First-principles data

r²SCAN+rVV10 run on BaLaNO (0 1 0) surface (Pca21), 8.6 Å thick finished: surface energy σ = 0.5 J m⁻²
PBEsol run on Sc3Y2 (1 1 0) surface (I4/mmm), 7.1 Å thick finished: surface energy σ = 1.2 J m⁻²
PBEsol run on FeCu2Al4 (R-3m), (0001) surface, 13.2 Å film finished: surface energy σ = 1.6 J m⁻²
LDA run on ScSnTe (1 0 1) surface (P4/nmm), 11.1 Å thick finished: surface energy σ = 0.9 J m⁻²
HSE06 run on PtRh (1 1 0) surface (I41/amd), 5.4 Å thick (remark: doubtful: it includes the strain energy of another functional's geometry) finished: surface energy σ = 2.5 J m⁻²
PET-OMat-S (machine-learned potential) run on CaCu2In (Pmma), (001) surface, 21.5 Å film finished: surface energy σ = 0.6 J m⁻²
EAM (force field) run on Heusler AlNi2Ta (1 1 0) surface, 10.5 Å thick finished: surface energy σ = 1.6 J m⁻²
r²SCAN+rVV10 run on Co4AgSe8 (F-43m), (001) surface, 14.9 Å film (remark: doubtful: it includes the strain energy of another functional's geometry) finished: surface energy σ = 0.5 J m⁻²